Within HSE06 on r2SCAN geometries, an O atom (bonded to 2 In and 1 Ga; 2.82 Å from the defect) at interstitial H (charge +1; as a hydroxyl; nearest metals Ga at 2.5 Å, In at 2.6 Å, In at 2.7 Å, Ga at 2.9 Å and Zn at 3.0 Å) in amorphous multicomponent oxide with In, Ga and Zn cations in a mole ratio of 1:1:2 (remark: such values missed their lab check; a learned potential made the glass) is found to have a quadrupole coupling C_Q of ¹⁷O of 5.59 MHz.
A Zn atom (bonded to 4 O at 1.88 to 2.19 Å) in amorphous GaZnO_x (Ga/Zn = 5/1) (pristine structure from quench run 8) was studied in r2SCAN with semicore states (remark: such values missed their lab check; a learned potential made the glass), where its quadrupole coupling C_Q of ⁶⁷Zn equals 32.9 MHz.
Within G0W0@ωB97X-D3(BJ)//ωB97X-D3(BJ), gaseous TeOF2 (name: difluorooxotellurium) (remark: not checked against measurements) is found to have a binding energy of occupied level 2 (counted from the highest, with levels of like energy grouped) of 12.1 eV, a binding energy of occupied level 3 (counted from the highest, with levels of like energy grouped) of 12.9 eV, a binding energy of occupied level 4 (counted from the highest, with levels of like energy grouped) of 15.3 eV, a binding energy of occupied level 5 (counted from the highest, with levels of like energy grouped) of 15.4 eV, a binding energy of occupied level 6 (counted from the highest, with levels of like energy grouped) of 15.8 eV and a binding energy of occupied level 7 (counted from the highest, with levels of like energy grouped) of 16.4 eV.
Within harmonic transition-state theory on optB88-vdW//rev-vdW-DF2, the reaction Rh(CH2CHCH2)2* + O* → Rh(CH2CHCH2)* + CH2CH(CH2)O* on Rh(100) (remark: the same calculation in rev-vdW-DF2 missed its lab check on barriers; only an estimate, as no saddle converged) is found to have a log10 of the forward rate constant in s⁻¹ (200 °C, per site at unit coverages) of 0.6, a log10 of the forward rate constant in s⁻¹ (300 °C, per site at unit coverages) of 2.6, a log10 of the forward rate constant in s⁻¹ (400 °C, per site at unit coverages) of 4.0 and a log10 of the backward rate constant in s⁻¹ (300 °C, per site at unit coverages) of 8.3.
Within r2SCAN+rVV10, the etch step *In + *AsH2 + HBr(g) → *In-Br + AsH3(g) (HBr turning AsH2 into AsH3; once the site has reacted with 2 HBr) on (110) face of InAs with no preadsorbed species (1.57 nm² supercell) (remark: not checked against measurements; a better way to the gas may need less; includes a rearrangement after desorption) is found to have a desorption energy of the gaseous product of -0.11 eV.
Within r2SCAN+rVV10, the reaction O(surface) + 1/2 S2(g) → S(surface) + 1/2 O2(g) on initially bare α-quartz SiO2(0001), closed by siloxane bridges, after replacing 1.4 O per nm² by S (surface unit cell of 1.44 nm²) (remark: not checked against measurements) is found to have a mean reaction energy (from zero up to this coverage) of 3.32 eV.
Ge on La's site next to Y on La's site in hexagonal La2O3 (P-3m1) (charge 0, spin 1/2, about Cs symmetry, nucleus: Y with 7 O at 2.24 to 2.55 Å, part of the defect, 3.41 Å from the atom with the most spin) was studied in HSE06 (remark: this charge is never the stable one), where its net spin on the atom (in its Voronoi cell) equals 0.003 electrons and its net d spin on the atom (in its PAW sphere) equals 0.003 electrons.
Within harmonic transition-state theory on r2SCAN+rVV10//rev-vdW-DF2, the reaction Co(tmeda)Cl2* → Co(CH3N(CH2)CH2CH2N(CH3)CH3)Cl2* + H* on Si-terminated CoSi2(111) precovered with 6.1 Co per nm² (1.49 nm² cell, tmeda: tetramethylethylenediamine) (remark: the same calculation in rev-vdW-DF2 missed its lab check on clean surfaces' barriers; an adsorbed state may be short-lived; the barrier may be too high, as the path starts above the reactants' lowest state; may include the slab's own magnetism; may be too fast, as any rise to the separated fragments isn't counted) is found to have a log10 of the forward rate constant in s⁻¹ (200 °C) of -1.1, a log10 of the forward rate constant in s⁻¹ (300 °C) of 1.0 and a log10 of the forward rate constant in s⁻¹ (400 °C) of 2.6.
Within r2SCAN+rVV10, the reaction Al-N + H2 → Al-H + H-N of one molecule with one Al-N bond in non-crystalline Al3O3N (at one 1.97 Å bond picked as typical, with the attacked Al bonded to 3 O and 2 N, and the leaving N to 4 Al at angles of 88°, 98° and 124° to the bond, at the transition state) (remark: a learned potential made the glass; other bonds change too) is found to have a Bader charge of the attacked Al of 2.46 e, a Bader charge of the leaving N of -2.13 e, a Bader charge of the molecule's attacking H of -0.60 e and a Bader charge of the transferred H of 0.32 e.
Within HSE06 ΔSCF on r2SCAN+rVV10 geometries, a C atom (in C16H40N4Ta; bonded to 2 H, N and C; one of 6 alike) of reacted Ta(NtBu)(NEt2)3 (turned into C16H40N4Ta (with H from the slab, on O)) on hydroxylated (-111) surface of monoclinic HfO2 with 2.3 terminal and 2.3 bridging OH groups per nm² (surface coverage 0.57 nm⁻²) (remark: its lab check passed, but had no case like this; other products may be lower) is found to have a core-level C 1s binding energy (from the vacuum level of the adsorbate-free surface, calibrated to one measured line) of 290.37 eV.
Within binary-encounter-Bethe (BEB) theory on G0W0 levels//ωB97X-D3(BJ), gaseous SiMe(OH) (name: hydroxo(methyl)silicon) (remark: not checked against measurements) is found to have a total electron-impact ionization cross section at 70 eV of 8.77 Å², a total electron-impact ionization cross section at 100 eV of 8.43 Å², a total electron-impact ionization cross section at 200 eV of 6.60 Å², a total electron-impact ionization cross section at 500 eV of 3.84 Å² and a total electron-impact ionization cross section at 1000 eV of 2.32 Å².
A Cl atom (bonded to Ti; accepting an H bond from O; one of 2 alike) of intact adsorbed TiCl4 on hydroxylated anatase TiO2(001), with 4.7 terminal OH per nm² (coverage 0.78 per nm²) was studied in r2SCAN on r2SCAN+rVV10 geometries (remark: the real surface's full reconstruction is left out; a bond of the surface opens), where its Bader charge of Cl (ground state) equals -0.58 e, its Bader charge of Cl (with the core hole, counting its charge) equals 0.08 e and its adsorbate's gain of Bader electrons with the core hole (which overstates the charge transfer) equals 0.22.